Ta2Ru2IrCo3 in No. 12 | r2SCAN+SOC | D(E) averaged from about 0.2 eV below to about 0.2 eV above E_F 0.859 states/eV per atom
delta-AuSn in P63/mmc, +3% uniaxial strain along [1-100] | DFT-PBEsol | D(E) averaged from about 0.2 eV below to about 0.2 eV above E_F 0.337 states/eV per atom | mean magnitude of the group velocity on the Fermi surface 11.18 10⁵ m/s | strain energy 2.742 meV/atom | stress along the uniaxial loading direction (positive for tension) 1.322 GPa
AgSb3 in No. 123, fixed AgIn3 cell | DFT-r2SCAN | D(E) averaged from about 0.2 eV below to about 0.2 eV above E_F 0.502 states/eV per atom | mean magnitude of the group velocity on the Fermi surface 9.153 10⁵ m/s | orientationally averaged unscreened plasma frequency 8.502 eV | Drude ħω_p (ab-plane component) 9.186 eV | ħω_p,c 6.932 eV | directionally averaged resistivity–mean free path product 7.885 10⁻¹⁶ Ω m²
Ce2O2S in No. 164, fixed Sm2O2S cell | DFT-PBEsol | D(E) averaged from about 0.2 eV below to about 0.2 eV above E_F 1.979 states/eV per atom | spin polarisation of the electronic states near the Fermi level 72.27 % | largest on-site spin moment 0.705 μ_B
Ag4SnBi in F-43m | DFT-r2SCAN | D(E) averaged from about 0.2 eV below to about 0.2 eV above E_F 0.362 states/eV per atom
CoSn2 in No. 140, under uniaxial strain of -1.2% in the [100] direction | DFT-r2SCAN | D(E) averaged from about 0.2 eV below to about 0.2 eV above E_F 0.450 states/eV per atom | strain energy 1.707 meV/atom | stress along the uniaxial loading direction (positive for tension) -2.463 GPa
Ti2SbP in P63/mmc, on the lattice of Zr2SbP | optB86b-vdW | D(E) averaged from about 0.2 eV below to about 0.2 eV above E_F 0.535 states/eV per atom
MgHf3N4 in No. 221, +3.6% [001]/[110] shear strain | DFT-r2SCAN | D(E) averaged from about 0.2 eV below to about 0.2 eV above E_F 0.143 states/eV per atom | strain energy 8.018 meV/atom | shear component of the stress tensor 6.382 GPa